formula	space group	theory	remark	formation enthalpy [eV atom⁻¹]
TiAlV2C4	C2/m	r2SCAN-L	doubtful: it includes the strain energy of another functional's geometry	-0.5
MgZn2Cd2HgTe6	Cm	PET-OMat-S+D3(BJ) (machine-learned potential)	-	-0.4
tetragonal Tl2BeGeTe4	I-42m	LDA	doubtful: it includes the strain energy of another functional's geometry	-0.1
CdZnGe2As4	I-4	LDA	-	0.0
MoVSeTe3	C2/m	rVV10	-	-0.3
cubic GaCuHf2	Fm-3m	PET-OMat-S (machine-learned potential)	-	-0.3
tetragonal Co4HfAs2	P42/mnm	PET-OMat-S (machine-learned potential)	-	-0.4
tetragonal Lu2MgGe2	P4/mbm	r2SCAN+SOC	doubtful: it includes the strain energy of another functional's geometry	-0.8